Calculated properties

| compound | symmetry | method | mean density of states in a window of roughly ±0.4 eV centred on E$_F$ [states/eV per atom] | spin polarisation of the electronic states near the Fermi level [%] | maximum atom-resolved spin moment [Bohr magnetons] |
|---|---|---|---|---|---|
| hexagonal ordered W$_{0.5}$Mo$_{0.5}$Co$_3$ | No. 187 | RPBE | 0.898 | -3.16 | 0.361 |